{"formula": "Ag2HgGeS2Te2", "sg": "Fmm2", "xc": "r²SCAN", "remark": "without LO-TO splitting", "top optical phonon [cm-1]": 340}
{"formula": "tetragonal Fe2Al3", "sg": "I4/mmm, #139", "xc": "PBEsol", "remark": "without LO-TO splitting", "top optical phonon [cm-1]": 402}
{"formula": "trigonal Cs2PdTeO6", "sg": "P-3m1, #164", "xc": "PBEsol", "remark": "without LO-TO splitting", "top optical phonon [cm-1]": 675}
{"formula": "tetragonal Ti4WCo3", "sg": "P4/mmm, #123", "xc": "EAM (force field)", "remark": "without LO-TO splitting", "top optical phonon [cm-1]": 267}